L12 MnPt3 [Pm-3m]
functional: r²SCAN
net magnetization: 1.15 μB/atom
measured: saturation moment per atom 1.03 μB (Cu3Au type, 77 K)

ordered Sb2Se1.5Te1.5, nanosheet, biaxial in-plane strain ε = +1.5%
functional: LDA
remark: doubtful: the gap is so narrow that the bands may be inverted
electron effective mass: 0.10 m_0